Computed values

Formula; Symmetry; Case; Functional; Remark; Result
In2Al3P3As2; Imm2; Zn substituting for Al (site 2 of 3), 1 in 15; PBEsol; -; substitution energy 1.30 eV
TiMoGe4; F222; (110) surface, 8.5 Å film; HSE06; doubtful: it includes the strain energy of another functional's geometry; surface energy 1.65 J/m²
Ti3Cu2O; P4_132; -; r²SCAN; -; volume 12.5 Å³ per atom
SrY2Te4; Cmcm; (010) surface, 14.2 Å film; r²SCAN; doubtful: the gap is so narrow that the bands may be crossed or inverted; calculated smallest direct gap 0.143 eV
NbWS2Se2; P3m1; neutral W_i, supercell size: 48 atoms; MS1; -; density of states within about 0.4 eV of the Fermi level 0.435 states/eV per atom
Ti2Co3Si; P63/mmc; Zr substituting for Ti, 1 in 12; r2SCAN+rVV10; -; density of states within about 0.4 eV of the Fermi level 0.940 states/eV per atom
V2OF4; P-1; neutral O_i, supercell size: 28 atoms; PBEsol+U; -; "net spin moment of the cell 14 μB; largest spin moment on one atom 2.046 μB"
Mn2Ga2Si; P-3m1; -; r2SCAN+SOC; -; "density of states within about 0.2 eV of the Fermi level 0.483 states/eV per atom; largest spin moment on one atom 2.592 μB; largest orbital moment on one atom, in size 0.019 μB"
Sc2AgAuAl2; P3; -; PET-OMAD-S (machine-learned potential); -; volume 18.1 Å³ per atom
LaFeSi3(100) slab; I4mm; film 8.3 angstroms in thickness; LDA; doubtful: it includes the strain energy of another functional's geometry; surface energy 1.62 J/m²
orthorhombic perovskite ScAlO3(100) slab; -; film 7.8 angstroms in thickness; mBEEF; -; ionization potential 6.86 eV
Pt4NiCu4; -; slab cut parallel to the (001) plane, roughly 7 angstroms thick, using the ordered phase's crystallographic axes, outermost copper atoms replaced by gold; HSE06; -; calculated band gap 0.00 eV
Bi5SbSe2Te7; Cm; 2D sheet, thickness 1 layer; HSE06+D3; -; calculated smallest direct gap 1.459 eV
ZrNiInSe3; Cmcm; Co_Ni, 1 out of 6; PET-OMat-S (machine-learned potential); -; substitution energy 0.24 eV
CuZrF6(001) slab; C2/m; film 4.1 angstroms in thickness; PBEsol; -; surface energy 0.19 J/m²
Pb2GeBr6; P-31m; 2D sheet, thickness 1 layer; HSE03; -; ionization potential 7.17 eV
Sc4Pt2CuZn(11-20) slab; R-3m; film 6.9 angstroms in thickness; r²SCAN; -; "mean distance to the nearest neighbour 2.748 Å; distance between the film's outermost nuclei 4.862 Å; shortest distance between two atoms 2.610 Å"
BaAgSi; P2_13; -; PET-MAD-S 1.6 (machine-learned potential); -; lowest optical phonon at the zone centre (negative if imaginary) 61.41 cm⁻¹
1T-TaS2; P-3m1; Ru_Ta, 25% Ru doping; r2SCAN+rVV10; -; "lattice constant a 3.360 Å; lattice constant c 5.937 Å; mean distance from the doped site to its 6 nearest neighbours 2.422 Å; change in volume per atom -0.573 %"
WMo3Se6Te2; Pmm2; Br_Te, 1 out of 4; PET-OMat-S+D3(BJ) (machine-learned potential); -; substitution energy -0.11 eV
NbW3S3Se5; P3m1; Cl_S (site 1 of 3), 1 out of 9; rSCAN; -; density of states within about 0.4 eV of the Fermi level 0.311 states/eV per atom
Co2Ag3Cu(11-20) slab; P3m1; film 4.0 angstroms in thickness; r²SCAN; -; surface energy 1.27 J/m²
ordered Cd0.6Zn0.4S(100) slab; C2; film 17.9 angstroms in thickness; EV93; -; calculated smallest direct gap 1.521 eV
Cs2K2HgSb2; R-3m; (11-20) surface, 12.2 Å film; HSE06; -; electron affinity 1.92 eV